| Formula | Symmetry | System | Theory | Remark | Result | experimental value |
|---|---|---|---|---|---|---|
| Ta$_{3}$I$_{7}$ | C2/m | - | r2SCAN+rVV10 | - | ΔE$_{f}$ -0.5 eV/atom | - |
| MnSO$_{5}$H | C2/c | - | PBE+U | - | ΔE$_{f}$ -1.7 eV/atom | - |
| Cr$_{2}$BeO$_{4}$ | Fd$\bar{3}$m | - | DFT (PBE) | - | density ρ 4.73 g cm⁻³; atomization energy per atom 5.65 eV/atom | Cr2BeO4 (Pnma): density = 4420 kg/m³ |
| FeMnLiF$_{6}$ | P321 | - | r2SCAN+U | - | rigidity modulus 30 GPa; Young's modulus of elasticity 79 GPa | - |
| Nb$_{2}$Pu$_{5}$O$_{12}$ | C2/m | - | DFT (r2SCAN) | - | density ρ 9.70 g cm⁻³; atomization energy per atom 6.64 eV/atom; DOS at the Fermi level 0.47 per eV per atom | - |
| CuCsS$_{2}$ | Cmcm | NM calculation | DFT (r2SCAN) | - | calculated bandgap energy 1.1 eV | - |
| Bi3GaPoTe4 | P3m1 | - | r2SCAN+D4 | - | total magnetic moment per atom 0.0 μB/atom | - |
| MgBaAsH | Pmn2$_{1}$ | - | hybrid DFT (HSE06) | - | calculated bandgap energy 2.3 eV | - |
| CoFe$_{2}$Mn | Fm$\bar{3}$m | - | DFT (PBE) | - | volume per atom 11 Å³/atom | - |
| IrHf$_{2}$Ge | P2$_{1}$/m | - | DFT (r2SCAN) | - | total magnetic moment per atom 0.0 μB/atom | - |
| AlN | Fm-3m | - | AFQMC on cohesion (against r2SCAN) | - | ΔE$_{coh}$ (AFQMC − DFT) 0.01 eV/atom | - |
| Mn$_{2}$BeSi$_{2}$O$_{7}$ | P2$_{1}$ | - | r2SCAN+U+rVV10 | - | ΔE$_{f}$ -2.7 eV/atom | - |
| TaLaRa$_{2}$O$_{6}$ | Fm$\bar{3}$m | - | hybrid DFT (HSE06) | - | calculated bandgap energy 5.0 eV | - |
| Sc$_{2}$Be$_{3}$F$_{12}$ | R$\bar{3}$c | - | PBE0 | - | total magnetic moment per atom 0.0 μB/atom | - |
| CuLuTe$_{2}$ | P3m1 | - | DFT (r2SCAN) | - | ΔE$_{f}$ -1.0 eV/atom | - |
| MnVO$_{7}$As | P1 | - | DFT (r2SCAN) | - | density ρ 4.07 g cm⁻³; ΔE vs. competing phases 34 meV per atom; atomization energy per atom 4.94 eV/atom | - |
| In$_{2}$Au$_{3}$Tm | P$\bar{3}$m1 | - | DFT (PBE) | - | ΔE$_{f}$ -0.5 eV/atom | - |
| AgZnF5 | P-1 | - | DFT (r2SCAN) | - | ΔE for F$_{2}$ release 1.38 eV per molecule; first-step weight loss due to F$_{2}$ release 3.5 % | - |
| Ba$_{3}$MnFeO$_{7}$H$_{2}$ | P1 | - | r2SCAN+rVV10 | - | maximum on-site magnetic moment 3.58 μ_B; magnetization 0.00 T; absolute value of the spin polarization at E$_{F}$ 0.0 %; E(lowest non-FM order) − E(FM) -140 meV per magnetic atom | - |
| BOF | Pca21 | - | DFT (r2SCAN) | - | density ρ 2.65 g cm⁻³; ΔE vs. competing phases -16 meV per atom; atomization energy per atom 6.06 eV/atom | - |
| Sr(OH)2·2H2O | C2 | - | r2SCAN+rVV10 | - | volume per atom 9 Å³/atom | - |
| Pt$_{2}$CoNb | I4/mmm | - | r2SCAN+rVV10 | the magnetic order is undecided | maximum on-site magnetic moment 1.77 μ_B; magnetization 0.00 T; absolute value of the spin polarization at E$_{F}$ 0.0 %; E(lowest non-FM order) − E(FM) -2 meV per magnetic atom | - |
| orthorhombic YMnO3 | Pnma | - | a study of an altermagnet's splitting in HSE06 (with r2SCAN's k-mesh correction) | from a coarse k-mesh | average altermagnetic spin splitting (HSE06) 0.014 eV | - |
| NaV2F6 | C2/m | - | PBE+U | the magnetic order is undecided | total magnetic moment per atom 0.6 μB/atom | - |